DFT results

When α-cristobalite SiO$_2$ (at 300 K) is calculated with r²SCAN, the frequency below which heat is carried (50%) is 90 cm-1 and the frequency below which heat is carried (90%) is 382 cm-1. When Au$_6$Sr$_3$Ge$_2$Si (P-3m1, #164) is calculated with r²SCAN, the field gradient Vzz (Au) is -35.1 ×10²¹ V/m², the field gradient's asymmetry (Au) is 0.03, the quadrupole coupling size (Au) is 464 MHz and the highest NQR line (Au) is 232 MHz.